With DFT (PBEsol), we obtain for Ga1 Ge1 Mn4 (space group Cmcm) (remark: doubtful: the cell and its end members may not have kept one structure) an energy of mixing from Mn2Ge and Mn2Ga in the I4/mmm structure of -4.007 meV/atom.